Calculated properties

BaSrTi2O6 (Cm)
functional: rigid-ion Morse (force field)
remark: doubtful; without LO-TO splitting
highest Γ-point phonon frequency: 697 cm-1